{"formula": "Fm3̄m Rh(100)/4H SiC(101̄0)", "xc": "r2SCAN+rVV10 with HSE06 band edges", "remark": "this method failed a lab check: a barrier's change between two metals on one substrate", "ΦBn [eV]": 2.01, "ΦBp [eV]": 1.13}
{"formula": "Si channel with an amorphous Mg₀.₆Al₀.₄O₁.₂ dielectric", "xc": "r2SCAN with hybrid band edges", "remark": "a learned potential made the glass; this method failed its lab check", "CBO (Mg₀.₆Al₀.₄O₁.₂ relative to Si) [eV]": 1.496, "VBO (hole barrier) [eV]": 3.786}
{"formula": "ML ZrS₃ supported on NiSi₂(110)", "xc": "r2SCAN+rVV10 with HSE06 band edges", "remark": "this method failed a lab check: a barrier's change between two contacts, against spectra", "ΦBn [eV]": 0.024, "ΦBp [eV]": 2.00}
{"formula": "Pnnm NiSb2(010) on P63/mmc GaS(0001)", "xc": "r2SCAN+rVV10 with HSE06 band edges", "remark": "this method failed a lab check: a barrier's change between two metals on one substrate", "ΦBn [eV]": 0.79, "ΦBp [eV]": 1.49}
{"formula": "Os(0001) on β-silicon nitride-type Si₃N₄(101̄0)", "xc": "r2SCAN+rVV10 with HSE06 band edges", "ΦBn [eV]": 3.64}
{"formula": "Os(0001) on Si-terminated La₂SiO₅(010)", "xc": "r2SCAN+rVV10 with HSE06 band edges", "ΦBn [eV]": 2.51}
{"formula": "Pm-3n Nb3Te(100) on I4/mmm Ba2HfS4(001)", "xc": "r2SCAN+rVV10 with HSE06 band edges", "remark": "this method failed a lab check: a barrier's change between two metals on one substrate", "ΦBn [eV]": -0.96, "ΦBp [eV]": 2.59}
{"formula": "La₃Sn₇ deposited on AlSb(110)", "xc": "r2SCAN with HSE06 band edges", "remark": "this method failed its lab check", "ΦBn [eV]": 0.82, "ΦBp [eV]": 0.75}
{"formula": "P4/nmm ZrS(001)/F4̄3m GaSb(110)", "xc": "r2SCAN+rVV10 with HSE06 band edges", "remark": "this method failed a lab check: a barrier's change between two metals on one substrate", "ΦBn [eV]": 0.50, "ΦBp [eV]": 0.12}
{"formula": "P4/mbm Nb₃B₂(100)/I4̄2d ZnSnSb₂(100)", "xc": "r2SCAN+rVV10 with HSE06 band edges", "remark": "this method failed a lab check: a barrier's change between two metals on one substrate", "ΦBn [eV]": 0.43, "ΦBp [eV]": -0.06}
{"formula": "Er₃Si₅ deposited on Si(100), with Ga segregation", "xc": "r2SCAN with HSE06 band edges", "remark": "this method failed its lab check; 4f levels left out", "ΦBn [eV]": 0.19, "ΦBp [eV]": 0.93}
{"formula": "I4/m Nb5Te4(100) on P21/c As2Se3(010)", "xc": "r2SCAN+rVV10 with HSE06 band edges", "remark": "this method failed a lab check: a barrier's change between two metals on one substrate", "ΦBn [eV]": 0.62, "ΦBp [eV]": 1.35}
{"formula": "MoAl5 on Ge(001)", "xc": "r2SCAN with HSE06 band edges", "remark": "this method failed its lab check", "ΦBn [eV]": 0.46, "ΦBp [eV]": 0.19}
{"formula": "Cmcm Y3Ge4(001) on Fd-3m Ge(111)", "xc": "r2SCAN+rVV10 with HSE06 band edges", "remark": "this method failed a lab check: a barrier's change between two metals on one substrate", "ΦBn [eV]": 0.40, "ΦBp [eV]": 0.27}
{"formula": "Cu deposited on O-terminated diamond(110)", "xc": "r2SCAN with HSE06 band edges", "remark": "this method failed its lab check", "ΦBn [eV]": 3.55, "ΦBp [eV]": 1.75}
{"formula": "4H-SiC channel with an amorphous Ge₀.₈B₀.₂O₁.₉ dielectric", "xc": "r2SCAN with hybrid band edges", "remark": "a learned potential made the glass; this method failed a lab check: barrier for electrons", "CBO (Ge₀.₈B₀.₂O₁.₉ relative to 4H-SiC) [eV]": 0.392}
{"formula": "NiSb deposited on ZnTe(001)", "xc": "r2SCAN with HSE06 band edges", "remark": "this method failed a lab check: a barrier's change between two contacts on one III–V crystal; this method failed a lab check: a barrier's change between two nitrides or other such compounds on Si or Ge", "ΦBn [eV]": 1.45, "ΦBp [eV]": 0.51}
{"formula": "Cmcm ZrSi₂(001)/P3₁21 GeO₂(101̄0)", "xc": "r2SCAN+rVV10 with HSE06 band edges", "remark": "this method failed a lab check: a barrier's change between two metals on one substrate", "ΦBn [eV]": 0.43, "ΦBp [eV]": 5.00}
{"formula": "PtSn₂ deposited on diamond(100)", "xc": "r2SCAN with HSE06 band edges", "remark": "this method failed its lab check", "ΦBn [eV]": 4.50, "ΦBp [eV]": 0.80}
{"formula": "MoPt₂Si₃ deposited on AlAs(001)", "xc": "r2SCAN with HSE06 band edges", "remark": "this method failed its lab check", "ΦBn [eV]": 1.03, "ΦBp [eV]": 0.97}
{"formula": "Pt deposited on AlGaN₂(101̄0)", "xc": "r2SCAN with HSE06 band edges", "remark": "this method failed its lab check", "ΦBn [eV]": 2.28, "ΦBp [eV]": 1.91}
{"formula": "AlGaAs₂ channel with an amorphous Ti₀.₆Si₀.₄O₂ dielectric", "xc": "r2SCAN with hybrid band edges", "remark": "a learned potential made the glass; this method failed its lab check", "CBO (Ti₀.₆Si₀.₄O₂ relative to AlGaAs₂) [eV]": 0.273, "VBO (hole barrier) [eV]": 4.11}
{"formula": "Pm3̄m TbHg(110)/P3̄m1 Mg₃Nb₆O₁₁(112̄0)", "xc": "r2SCAN+rVV10 with HSE06 band edges", "remark": "this method failed a lab check: a barrier's change between two metals on one substrate; 4f levels left out", "ΦBn [eV]": 0.61, "ΦBp [eV]": 0.57}
{"formula": "Fm-3m Co(100) on P4/nmm WO3(001)", "xc": "r2SCAN+rVV10 with HSE06 band edges", "remark": "this method failed a lab check: a barrier's change between two metals on one substrate", "ΦBn [eV]": -0.85, "ΦBp [eV]": 2.52}